Computed values

According to ωB97M-V/SMD//B3LYP-D4 with no outer waters, the aqueous equilibrium [Pd(C2H4NO2)(H2O)2]⁺ + C2H4NO2⁻ ⇌ [Pd(C2H4NO2)2] + 2 H2O (ligand, in any protonation state: glycinate) (remark: this method missed its lab check; the method's mean absolute error on like measurements is 9.3 log units; a structure keeps a stray imaginary mode) has a binding constant expressed as log10 K at 25 °C of 20.6 and a standard reaction Gibbs energy at 25 °C of -117.7 kJ/mol.
At the RPBE//r2SCAN+rVV10 level, the etch step (*N)SiF3 + HF(g) → *NH + SiF4(g) (HF breaking the last Si-N back bond; once the site has reacted with 2 HF) on amorphous Si$_3$N$_4$ with NH$_2$ and NH surface densities of 4.3 and 4.3 nm⁻² (scission of the 1.67 Å bond at the Si with starting bonds Si-F 1.58, 1.58, 1.58 Å and Si-N 1.67 Å, in-plane cell area 1.16 nm²) (remark: r2SCAN+rVV10 missed its lab check on barriers; a higher saddle may lie on the way; its edge-sharing tetrahedra may be unusually reactive; one patch of a glass that a learned potential made; one site of one small amorphous model; the surface is metastable, as it has a lower form) shows an E$_{act}$ (adsorbed reactants → TS) of 1.40 eV, a transition-state energy relative to the separated reactants of 0.92 eV and a reverse activation barrier with respect to the adsorbed final state of 1.25 eV.